Simulation summary

According to DFT-r2SCAN, Co on Al's site in Ga7AlAs8 (F-43m) (an ordered alloy) has a distance from the Co atom to its nearest neighbour, As (charge 0) of 2.34 Å, a displacement of the Co atom from the lattice site (charge 0) of 0.03 Å, a distance from the Co atom to its nearest neighbour, As (charge -1) of 2.36 Å and a displacement of the Co atom from the lattice site (charge -1) of 0.03 Å.